Calculated properties

At the r2SCAN+rVV10 level, SrAu2O4(100) [I41/a] on ZnO(10-10) [P63mc] shows a work of separation of 1.44 J/m², a shortest distance across of 1.95 Å and an interface dipole of 0.000598 eV.
At the r2SCAN+rVV10 level, LaAlO3(10-14) [R-3c] on CuInS2(110) [I-42d] shows a work of separation of 1.36 J/m², a shortest distance across of 2.18 Å and an interface dipole of -1.01 eV.
According to r2SCAN+rVV10, Si(110) [Fd-3m] on Cu2O(110) [Pn-3m], coincidence cell 2 has a work of separation of 2.12 J/m², a shortest distance across of 1.68 Å and an interface dipole of -0.429 eV.
According to r2SCAN+rVV10, Fm-3m Al(111) on P2/c ZnWO4(010) (remark: this method failed a lab check: work of separation) has a work of separation of 0.819 J/m².
According to r2SCAN+rVV10, ScAl3(100) [Pm-3m] on NiF2(100) [P42/mnm] (remark: this method failed a lab check: work of separation) has a work of separation of 1.39 J/m².
At the r2SCAN+rVV10 level, Ag3Sn(001) [Pmmn] on WC(11-20) [P-6m2] shows a work of separation of 2.35 J/m², a shortest distance across of 2.37 Å and a contact potential of -0.323 eV.
According to r2SCAN+rVV10, Hf3Al3C5(0001) [P63/mmc] on MgSiAs2(100) [I-42d] (remark: this method failed a lab check: work of separation) has a work of separation of 2.04 J/m².
According to r2SCAN+rVV10, PtGe(001) [Pnma] on Ac(100) [Fm-3m] has a work of separation of 2.84 J/m², a shortest distance across of 2.97 Å and a contact potential of 2.12 eV.